First-principles data

crystal	system	method	remark	activation energy [eV]	backward barrier from the adsorbed products [eV]	energetic span δE, max(Ej − Ei) with state j after state i, desorption included [eV]
hydroxylated α-cristobalite SiO₂(101) with 4.9 single silanols per nm²	reaction O-Zr(C5H5)(NMe2)2* → O-ZrH(C5H5)(NMe2)* + MeN=CH2 (β-hydride elimination; following O-H* + ZrCp(NMe2)3 → O-Zr(C5H5)(NMe2)2* + HNMe2; the grafted Zr is bonded to one O of the surface), cell cross-section 1.63 nm² parallel to the surface	rev-vdW-DF2//r2SCAN+rVV10	not checked against measurements	1.90	0.29	2.29